Computed values

[BEEF-vdW] monoclinic ordered Si0.5Ge0.5SSe in P21: mixing enthalpy with respect to P21/c SiSSe and P21/c GeSSe = -1.401 meV per atom